Computed values

## baddeleyite-type hafnia, Pb atom occupying a Hf lattice site, net magnetization 1 μB (q = +1), 0 μB (q = 0)
HSE06 results
remark: the host also self-traps holes; from an extrapolated curve; such barriers missed their lab check, and real ones can be far lower
classical hole-capture energy barrier from the crossing of the configuration-coordinate curves, initial charge 0: 0.16 eV
ΔEb for h⁺ capture (Marcus), initial charge state 0: 0.18 eV

## β-silicon nitride (space group No. 176), Sb atom occupying a Si lattice site, net magnetization 1 μB (q = 0), 0 μB (q = -1), metastable geometry for q = -1
HISS results
remark: one charge is never the lowest (negative U); such barriers missed their lab check, and real ones can be far lower
classical electron-capture energy barrier from the crossing of the configuration-coordinate curves, initial charge 0: 0.37 eV
Marcus barrier for electron capture in charge state 0: 0.27 eV
ΔEb for h⁺ capture (Marcus), initial charge state -1: 1.95 eV

## diamond cubic silicon (space group No. 227), substitutional Co, net magnetization 2 μB (q = -1), 3 μB (q = -2)
r2SCAN results
remark: one charge would lose its carrier to a band; such barriers missed their lab check, and real ones can be far lower
classical electron-capture energy barrier from the crossing of the configuration-coordinate curves, initial charge -1: 0.09 eV
Marcus barrier for electron capture in charge state -1: 0.09 eV
ΔEb for h⁺ capture (Marcus), initial charge state -2: 1.42 eV

## β-gallium(III) oxide (space group No. 12), defect pair of an O vacancy and an O vacancy, on O bonded to 3 Ga at 1.87 Å on average and O bonded to 3 Ga at 1.87 Å on average, magnetization 1 μB per cell at charge +1 and 0 μB per cell at charge 0, not the lowest-energy form at charge +1
HSE06 results
remark: one charge is never the lowest (negative U); the carrier changes its orbital on the way; the host also self-traps holes; from an extrapolated curve; such barriers missed their lab check, and real ones can be far lower
classical hole-capture energy barrier from the crossing of the configuration-coordinate curves, initial charge 0: 0.11 eV

## IGZO (space group No. 10), defect pair of an O vacancy and a N atom occupying an O lattice site, ordered cation sublattice, sites O(2 Ga + 2 Zn, d̄ = 2.03 Å) and O(3 In + 1 Zn, d̄ = 2.12 Å), M = 0 μB at q = +3 and 1 μB at q = +2
DD-r2SCAN results
remark: one charge is never the lowest (negative U); a lower electronic state was found; the pair isn't bound at some charges; one vibration describes it poorly; from an extrapolated curve; such barriers missed their lab check, and real ones can be far lower
classical electron-capture energy barrier from the crossing of the configuration-coordinate curves, initial charge +3: 0.62 eV

## quartz (silica) (space group No. 154), F atom occupying an O lattice site, net magnetization 0 μB (q = +1), 1 μB (q = 0)
r2SCAN results
remark: one charge is never the lowest (negative U); one vibration describes it poorly; from an extrapolated curve; such barriers missed their lab check, and real ones can be far lower
classical electron-capture energy barrier from the crossing of the configuration-coordinate curves, initial charge +1: 0.50 eV
Marcus barrier for electron capture in charge state +1: 0.15 eV
ΔEb for h⁺ capture (Marcus), initial charge state 0: 0.07 eV

## wurtzite GaN (space group P63mc), Ta on Ga's site, net spin 0 μB at charge +2 and 1 μB at charge +1
DD-r2SCAN results
remark: such barriers missed their lab check, and real ones can be far lower
classical electron-capture energy barrier from the crossing of the configuration-coordinate curves, initial charge +2: 0.01 eV
Marcus barrier for electron capture in charge state +2: 0.01 eV
classical hole-capture energy barrier from the crossing of the configuration-coordinate curves, initial charge +1: 2.27 eV
ΔEb for h⁺ capture (Marcus), initial charge state +1: 2.29 eV